At the r²SCAN level, Be on Ga's site next to a vacancy of N in wurtzite GaN (P63mc) (charge 0) (remark: such values missed their lab check) shows an initial-state N 1s core-level shift (CLS) in binding energy vs. pristine bulk, mean over 3 atoms 2.2 Å from the defect centre of -0.30 eV, an initial-state chemical shift of the nitrogen 1s binding energy for one atom 3.3 Å from the centre of the defect, referenced to the perfect lattice of 0.11 eV, an initial-state N 1s core-level shift (CLS) in binding energy vs. pristine bulk, mean over 4 atoms 3.4 Å from the defect centre of 0.11 eV and an initial-state chemical shift of the nitrogen 1s binding energy for one atom 4.0 Å from the centre of the defect, referenced to the perfect lattice of -0.10 eV.